Simulation summary

short-circuited VN(001)/wurtzite Al0.67Sc0.33N(0001)/VN(001) capacitor, 8 cation planes thick, ordered alloy with zigzag chains of the rarer cation, rock-salt VN strained to fit the film, abrupt single-domain model; r²SCAN+rVV10 (remark: not checked against measurements); lower principal misfit strain in the electrode fitted to the film (+ tensile, − compressive): -2.7 %; first principal strain ε1 of the electrode lattice-matched to the film (tension positive): 1.6 %
polar Pca2_1 HfO2(001) slab between the (110) faces of two platinum electrodes shorted together, 8 cation planes thick, fcc Pt strained to fit the film, abrupt single-domain model, polarization counted from cubic fluorite; r²SCAN+rVV10 (remark: not checked against measurements); lower principal misfit strain in the electrode fitted to the film (+ tensile, − compressive): -6.2 %; first principal strain ε1 of the electrode lattice-matched to the film (tension positive): -4.5 %
polar Pca2_1 Hf0.5Zr0.5O2(001) slab between the N faces of two ZrN(111) electrodes shorted together, 8 cation planes thick, ordered alloy, rock-salt ZrN strained to fit the film, abrupt single-domain model, polarization counted from cubic fluorite; r²SCAN+rVV10 (remark: not checked against measurements); lower principal misfit strain in the electrode fitted to the film (+ tensile, − compressive): -6.7 %; first principal strain ε1 of the electrode lattice-matched to the film (tension positive): -6.4 %
a shorted capacitor of wurtzite Al0.75Y0.25N (0001) between Zr(0001) electrodes, 8 cation planes thick, ordered alloy with zigzag chains of the rarer cation, hcp Zr strained to fit the film, single domain; r²SCAN+rVV10 (remark: not checked against measurements); lower principal misfit strain in the electrode fitted to the film (+ tensile, − compressive): -0.6 %; first principal strain ε1 of the electrode lattice-matched to the film (tension positive): 3.3 %
Rh(111)/w-Zn0.67Mg0.33O(0001)/Rh(111) capacitor in short circuit, 8 cation planes thick, ordered alloy with zigzag chains of the rarer cation, fcc Rh strained to fit the film, abrupt single-domain model; r²SCAN+rVV10 (remark: not checked against measurements); lower principal misfit strain in the electrode fitted to the film (+ tensile, − compressive): 0.4 %; first principal strain ε1 of the electrode lattice-matched to the film (tension positive): 0.4 %
shorted capacitor of monoclinic (P21/c) ZrO2 (001) between RuAl(110) electrodes, 8 cation planes thick, clamped to the polar phase's lattice, twofold axis a along the polar phase's long axis, CsCl-type RuAl strained to fit the film, abrupt single-domain model; r²SCAN+rVV10 (remark: not checked against measurements); lower principal misfit strain in the electrode fitted to the film (+ tensile, − compressive): 2.1 %; first principal strain ε1 of the electrode lattice-matched to the film (tension positive): 3.9 %
a shorted capacitor of wurtzite ZnO (0001) between WSi2(110) electrodes, 8 cation planes thick, tetragonal WSi2 strained to fit the film, abrupt single-domain model; r²SCAN+rVV10 (remark: not checked against measurements); lower principal misfit strain in the electrode fitted to the film (+ tensile, − compressive): -5.8 %; first principal strain ε1 of the electrode lattice-matched to the film (tension positive): -5.1 %
a shorted capacitor of polar (Pca21) Hf0.5Zr0.5O2 (111) between Pt(111) electrodes, 10 cation planes thick, ordered alloy, fcc Pt strained to fit the film, abrupt single-domain model, polarization counted from cubic fluorite; r²SCAN+rVV10 (remark: not checked against measurements); lower principal misfit strain in the electrode fitted to the film (+ tensile, − compressive): -3.1 %; first principal strain ε1 of the electrode lattice-matched to the film (tension positive): -0.5 %
polar Pca2_1 HfO2(111) slab between the (0001) faces of two ruthenium electrodes shorted together, 10 cation planes thick, hcp Ru strained to fit the film, abrupt single-domain model, polarization counted from cubic fluorite; r²SCAN+rVV10 (remark: not checked against measurements); lower principal misfit strain in the electrode fitted to the film (+ tensile, − compressive): -0.5 %; first principal strain ε1 of the electrode lattice-matched to the film (tension positive): 2.1 %